PBEsol run on rinneite K3NaFeCl6, Cs replacing K, 1 in 12 finished: M_tot per cell = 16 Bohr magnetons, largest on-site spin moment = 3.498 Bohr magnetons
PET-MAD-S 1.6 (machine-learned potential) run on ScAuSnS2Se [Cmcm] (remark: without LO-TO splitting) finished: highest optical phonon frequency at Γ = 332 cm⁻¹
r2SCAN run on CoAs2O6 [P-31m], (10-11) surface, 6.1 Å film (remark: not the ground state) finished: surface energy σ = 1.04 J m⁻²
PBEsol run on Cr2GaSe4 [Fd-3m], neutral Ga-on-Se antisite, 28-atom cell finished: density of states N(E) averaged over approximately E_F ± 0.4 eV = 0.408 states/eV per atom, spin polarisation in the vicinity of the Fermi level = 16.08 %, M_tot per cell = 25.86 Bohr magnetons, largest on-site spin moment = 3.107 Bohr magnetons
EAM (force field) run on TaW6 [R-3] (remark: without LO-TO splitting) finished: highest optical phonon frequency at Γ = 210 cm⁻¹
revTPSS run on Fr3As [P6_3/mmc], neutral As interstitial, 24-atom cell finished: density of states N(E) averaged over approximately E_F ± 0.4 eV = 1.122 states/eV per atom
SOGGA run on Zn3GaO4 [I-42m], neutral Ga-on-Zn antisite (site 1 of 2), 32-atom cell finished: density of states N(E) averaged over approximately E_F ± 0.4 eV = 0.108 states/eV per atom
r2SCAN+D3(BJ) run on In3GaSe4 [Pm] finished: heat of formation = -0.65 eV atom⁻¹